Calculated properties

HSE gives Zn5SbO7F in No. 198 a magnetization M of 0.00 μB/atom. BEEF-vdW, on RPBE's structures gives a (130) slab of Ti6SiN4 in No. 63 an energy of adsorption Ead of hydrogen at the BEEF-vdW level of -0.99 eV. r²SCAN predicts that GdCo3B2 in No. 191 has a formation enthalpy of -0.37 eV per atom. r²SCAN+rVV10 gives Zr3Ru4Bi in No. 123 an elastic shear modulus of 63 GPa and an E of 171 GPa. r²SCAN predicts that HfTaCo5Ni in No. 71 has a formation enthalpy of -0.13 eV per atom. r²SCAN+rVV10 predicts that Hf2S in No. 194 has an elastic shear modulus of 83 GPa and an E of 208 GPa. r²SCAN predicts that K3VO4 in No. 62 has an elastic shear modulus of 11 GPa and an E of 29 GPa. HSE gives CuHgBe2InTe5 in No. 5 a formation enthalpy of -0.39 eV per atom. r²SCAN, harmonic gives Ti15TeO32 in No. 42 a lowest optical phonon frequency ω_opt(Γ) in r2SCAN (< 0 if imaginary) of -43 cm^-1, an ω_max(Γ) (r2SCAN, no LO-TO splitting) of 809 cm^-1, a lowest wavenumber of the cell-doubling phonons calculated with r2SCAN (negative if imaginary) of -67 cm^-1, a largest imaginary phonon frequency (r2SCAN, given as negative, 0 if none) of -67 cm^-1 and an upper limit of the r2SCAN phonon spectrum of 829 cm^-1. GGA-PBEsol gives LiNbO3-type FeScO3 in No. 161 a crystallographic density Dx of 4.67 g/cc and a decomposition energy (negative if stable) of 55 meV atom⁻¹. r²SCAN predicts that Cu8Sn in No. 139 has an elastic shear modulus of 43 GPa and an E of 117 GPa. HSE predicts that Zr3O5Cl2 in No. 12 has a calculated band gap of 4.88 eV.